RuO2 (space group P42/mnm), at 300 K; DFT (r2SCAN); lattice thermal conductivity (a): 43 W/(m K); lattice thermal conductivity (b): 43 W/(m K); lattice thermal conductivity (c): 81 W/(m K)
Sr2Ca2Sb2O (space group I4/mmm, tetragonal), temperature: 600 K; r²SCAN+rVV10; lattice thermal conductivity: 2.1 W/(m K); isotopically pure lattice thermal conductivity: 2.1 W/(m K); lattice thermal conductivity in 100 nm grains: 1.6 W/(m K); lattice thermal diffusivity: 1.4 mm²/s; isochoric heat capacity: 1.49 MJ/(m³ K); heat capacity weighted anharmonic linewidth percent of frequency: 6.7